Formula & Case & Theory & Ir-O separation at the saddle point (bond formed in the reaction) [Å] & Ir–O separation at the saddle point (shortest of 3 bonds broken in the reaction) [Å] & Ir–O separation at the saddle point (longest of 3 bonds broken in the reaction) [Å] & Lower bound on the imaginary frequency of the transition state [1/cm] \\
\hline
Ir(111) with 1.0 O per nm² on its terrace & etch step *IrO + *O → IrO2(g) (the Ir is an adatom, and takes O from the terrace), 1.02 nm² cell & r2SCAN+rVV10 & 2.44 & 1.98 & 3.74 & 225 \\